Simulation summary

We ran r2SCAN meta-GGA on rock-salt NbC [Fm-3m] (at 3 GPa) and found that its DOS near EF (about ±0.2 eV) is 0.349 states/eV per atom, its Fermi velocity averaged over the Fermi surface is 8.518 10⁵ m/s, its isotropically averaged Drude plasma energy is 7.722 eV and its product of resistivity and electron mean free path, averaged over directions is 7.113 10⁻¹⁶ Ω m².